Computed values

We ran BEEF-vdW on the (100) surface of Y2RuF2 in I4/mmm (3.5 Å film) and found that its density of states within about 0.2 eV of the Fermi level is 0.272 states/eV per atom. We ran DFT-r2SCAN on a (100) slab of MnCu4S5 in I-4, #82 (16.2 Å thick film) and found that its density of states within about 0.2 eV of the Fermi level is 0.663 states/eV per atom, its spin polarisation near the Fermi level is 23.39 % and its largest spin moment on one atom is 3.590 μB. When a (001)-oriented film of Pt2Cu (thickness t ≈ 11 Å) is calculated with vdW-DF3-opt1, the density of states within about 0.2 eV of the Fermi level is 1.429 states/eV per atom. When the (110) surface of HfZrRuRh in F-43m (6.9 Å film) is calculated with optB88-vdW (remark: doubtful), the density of states within about 0.2 eV of the Fermi level is 0.621 states/eV per atom. We ran DFT-r2SCAN on a (10-10) slab of Sc3NiGa3Ge2 in P-62m, #189 (11.4 Å thick film) and found that its density of states within about 0.2 eV of the Fermi level is 0.276 states/eV per atom. When TaWGe2Si2 in P4/mmm, #123 is calculated with HSE12s+SOC, the density of states within about 0.2 eV of the Fermi level is 0.185 states/eV per atom. We ran DFT-PBEsol on the (110) surface of Rh2Sn in Pnma (5.0 Å film) and found that its density of states within about 0.2 eV of the Fermi level is 1.317 states/eV per atom. When a (0001) slab of La2Pd6Zn in P-3m1, #164 (11.7 Å thick film) is calculated with rev-vdW-DF2, the density of states within about 0.2 eV of the Fermi level is 0.202 states/eV per atom. When a (11-20) slab of YZrB4 in P6/mmm, #191 (8.0 Å thick film) is calculated with DFT-HSE06, the density of states within about 0.2 eV of the Fermi level is 0.319 states/eV per atom. We ran DFT (LDA) on a (11-20)-oriented film of Mn2FeCo (thickness t ≈ 7 Å) (remark: doubtful) and found that its density of states within about 0.2 eV of the Fermi level is 1.443 states/eV per atom, its spin polarisation near the Fermi level is -1.94 % and its largest spin moment on one atom is 3.386 μB. When a (100) slab of AlSnS2 in I4/mcm, #140 (11.7 Å thick film) is calculated with DFT-HSE06 (remark: doubtful), the density of states within about 0.2 eV of the Fermi level is 0.183 states/eV per atom. When the (010) surface of Ta5Mo3 in C2/m (6.4 Å film) is calculated with DFT-r2SCAN, the density of states within about 0.2 eV of the Fermi level is 1.058 states/eV per atom.